1. ordered Hf₀.₅Ti₀.₅O₂ (space group #47), -2.4% uniaxial strain along [100]: DFT (PBEsol) volume 11.3 Å³ per atom
2. Ca₃SnTi₂O₉ (space group #65): MACE-MPA-0 (machine-learned potential) volume 12.3 Å³ per atom